compound & space group & functional & remark & computed minimum vertical gap between the valence and conduction bands [eV] & expt. \\
\hline
orthorhombic CsHoZnTe3 & No. 63 & r²SCAN0 & 4f levels left out & 3.04 & band gap 2.12 eV (orthorhombic, approximate) \\